{"formula": "amorphous In-Ga-Zn-O (In:Ga:Zn = 5:1:6)", "case": "Ga atom (bonded to 4 O; 3.88 Å from the defect) at an O vacancy with one H 2.6 Å away (charge -1; as H on metal; the missing O was bonded to 2 In and 2 Zn; the metals nearest to the vacant site are In at 1.6 Å, In at 1.9 Å, Zn at 2.6 Å, Zn at 2.7 Å and Zn at 2.9 Å)", "xc": "HSE06 on r2SCAN geometries", "remark": "such values missed their lab check; a learned potential made the glass; it may ionize in a larger cell; metals trap two of the electrons, and in HSE06 such forms are almost never as stable as charge +1", "quadrupole coupling C_Q of ⁷¹Ga [MHz]": 21.3}
{"formula": "interstitial fluorine in low-density amorphous InGaZnO4 (4.75 g/cm³)", "case": "site where it relaxes to a fluoride ion in charge state -1, F coordinated to two Zn atoms at 1.96 and 2.29 Å, EF at the CBM, relative to ½F2", "xc": "DD-PBE0", "remark": "a learned potential made the glass; not checked against measurements; one site in one model", "formation energy (charge -1) [eV]": -4.37}
{"formula": "bond scission in a free HfCl4(OH2) molecule to form HfCl4 and H2O", "xc": "CCSD(T)//ωB97X-D3(BJ)", "remark": "not checked against measurements", "bond dissociation energy at 0 K [eV]": 0.63}
{"formula": "short-circuited RuAl/KNbO3/RuAl (001) heterostructure with Ru-terminated RuAl and with KNbO3 in the tetragonal P4mm phase", "case": "16 cation planes thick, ending in NbO2 below and KO above, CsCl-type RuAl strained to fit the film, abrupt single-domain model, polarized toward the top interface, at the interface that the polarization points away from", "xc": "r2SCAN+rVV10", "remark": "not checked against measurements; the electrode is strained by up to 5.8%", "distance from the film's outermost cations to the electrode's first plane [Å]": 2.11, "buckling of the electrode's first plane [Å]": 0.00, "Bader charge of the nearer half of the electrode [e/nm²]": 0.76, "mean Bader charge of the film's outermost O [e]": -1.17, "greatest height of the film's O beyond its outermost cations [Å]": 0.02}
{"formula": "monoclinic zirconia", "case": "N_O–N_O center, charge +2, spin 1, on the O site with 3 Zr at a mean 2.09 Å and the O site with 3 Zr at a mean 2.09 Å, about C1 symmetry, nucleus: O with 3 Zr at 2.07 to 2.12 Å, 2.67 Å from the atom with the most spin", "xc": "DFT-HSE06", "remark": "the ground state is unsure", "net p spin on the atom (in its PAW sphere) [electrons]": 0.017}
{"formula": "clean RuO2(110) surface", "case": "etch step ClF3(g) → ClF (near the surface, with no covalent bond to it) + 2 F (each on 1 Ru) (ClF3 breaking its Cl-F bond), lateral cell area of 1.18 nm²", "xc": "rev-vdW-DF2//r2SCAN+rVV10", "remark": "not checked against measurements; its electronic state is in doubt; r2SCAN+rVV10's magnetism here may be an artefact", "reaction energy (from the separated reactants to the product) [eV]": -4.29}
{"formula": "reaction Mo(CH2CHCH2)Cp(CO)2* → Mo(CH2CHCH)Cp(CO)2* + H* on Mo(110) precovered with 4.6 O per nm²", "case": "simulation cell of 1.75 nm² in the surface plane", "xc": "optB88-vdW//rev-vdW-DF2", "remark": "the same calculation in rev-vdW-DF2 missed its lab check on clean surfaces' barriers; any barrier to entering the layer is left out", "energy of the transition state relative to the gas-phase reactant [eV]": -3.93}
{"formula": "Ni3Si", "sg": "Pm-3m", "case": "Zr on Si's site, rich limits set by the pure elements or spontaneous vacancies, ignoring other compounds", "xc": "optB86b-vdW on r2SCAN geometries", "remark": "not checked against measurements", "solution energy (Ni-rich, Zr from bulk Zr) [eV]": -1.21, "solution energy (Si-rich, Zr from bulk Zr) [eV]": 0.59}
{"formula": "hexagonal lanthanum oxide", "sg": "P-3m1", "case": "Ge_La–Ge_La center, charge -1, spin 1/2, about C1 symmetry, nucleus: Ge with 3 O at 1.93 to 1.97 Å, part of the defect, 4.18 Å from the atom with the most spin", "xc": "r2SCAN on HSE06 geometries", "remark": "this charge is never the stable one; the isotropic part lacks core polarization", "isotropic ⁷³Ge hyperfine coupling a [MHz]": 0.39, "axial ⁷³Ge hyperfine coupling b (A∥ = a + 2b) [MHz]": -0.05}
{"formula": "IrSi", "sg": "Pnma", "case": "Hf migration by the vacancy mechanism, on Ir's site, paired with a vacancy of Ir, axes b < a < c", "xc": "DFT-r2SCAN", "remark": "not checked against measurements; activation energies built on it missed their lab check", "migration barrier (along [010]) [eV]": 2.81, "upper bound on the migration barrier (in all three dimensions) [eV]": 3.53, "top of the highest hop in which the guest moves (above the lowest guest-vacancy pair) [eV]": 2.81}
{"formula": "Li on W's site in amorphous W2C", "case": "mean over sites", "xc": "DFT-r2SCAN", "remark": "not checked against measurements; a learned potential made the glass", "substitution energy (against bulk Li and bulk W) [eV]": -0.32}
{"formula": "α-cristobalite SiO2(101) with 4.9 single silanols per nm²", "case": "band of the O-H stretch of weakly hydrogen-bonded OH bonded to Si (the higher in wavenumber of 2 such; 2 modes per cell) at the reacting site before the step O-H* + Mo(NtBu)2(NMe2)2 → O-Mo(NtBu)2(NMe2)* + HNMe2, 1.6 nm² cell", "xc": "r2SCAN+rVV10", "remark": "such values missed their lab check in r2SCAN+rVV10; rough for a hydrogen-bonded group", "anharmonic wavenumber (Morse estimate) [cm-1]": 3582}
{"formula": "a-In-Zn-O (cation ratio In:Zn = 1:3)", "case": "Zn atom (with a share of the trapped electrons; neighbours O at 1.90, 2.01 and 2.10 Å; nearest metal Zn at 2.49 Å; 4.36 Å from the defect) at interstitial H (charge -1; as a hydroxyl; nearest metals Zn at 2.2 Å, Zn at 2.4 Å, Zn at 2.5 Å, Zn at 2.5 Å and Zn at 2.6 Å)", "xc": "LAK ΔSCF on r2SCAN geometries", "remark": "not checked against measurements; a learned potential made the glass; it may ionize in a larger cell; metals trap two of the electrons, and in HSE06 such forms are almost never as stable as charge +1; without the cell's charged background, about 0.2 eV higher per unit of positive charge", "core-level Zn 2p binding-energy shift (relative to its element's mean in the defect-free film) [eV]": -0.22}
{"formula": "interstitial H in amorphous In-Si-Zn oxide (In:Si:Zn = 3:1:2)", "case": "145-atom sample no. 2, Fermi level at the conduction band minimum, against ½H2", "xc": "DFT-r2SCAN", "remark": "a learned potential made the glass; not checked against measurements", "formation energy at the most stable site (charge +1) [eV]": -1.20, "formation energy at the most stable site (charge -1, counting only the hydride at -1) [eV]": 0.60}
{"formula": "oxidative attack by H2SO5 on the Ge–H bond of GeH3-H in water", "case": "3 extra waters included explicitly, relative to the preassociated etchant at 1 M, single-step oxidation path", "xc": "ωB97M-V/C-PCM//B3LYP-D4", "remark": "this method missed its lab check; B3LYP-D4 and ωB97M-V disagree, so the saddle may be misplaced; probably too high, as this functional overestimates saddles with a long O-O bond; ωB97M-V's barriers for Ge and SiGe are far above those from measured etch rates", "Gibbs energy barrier at 25 °C (largest rise from the reactants or any minimum reached first) [kJ/mol]": 154.8, "log10 of the Eyring rate per bond in s⁻¹ (25 °C, 1 mol/L of preassociated etchant)": -14.3}
{"formula": "c-silicon", "case": "Te_Si–Pt_Si center, charge state +2", "xc": "DFT-r2SCAN", "remark": "such values missed their lab check; one k-point can split like atoms by about 0.3 eV; the frozen core may make Si's shifts 10 to 20% too large", "initial-state Si 2p binding-energy shift from the perfect crystal (one atom 3.1 Å from the defect's centre, the lower in value of 2 sorts there) [eV]": 0.76, "initial-state Si 2p binding-energy shift from the perfect crystal (mean over 2 atoms 3.1 Å from the defect's centre, the higher in value of 2 sorts there) [eV]": 0.83, "initial-state Si 2p binding-energy shift from the perfect crystal (mean over 3 atoms 3.2 Å from the defect's centre) [eV]": 1.15, "initial-state Si 2p binding-energy shift from the perfect crystal (mean over 7 atoms 4.0 Å from the defect's centre) [eV]": 0.59, "initial-state Si 2p binding-energy shift from the perfect crystal (mean over 3 atoms 4.9 Å from the defect's centre) [eV]": 0.50}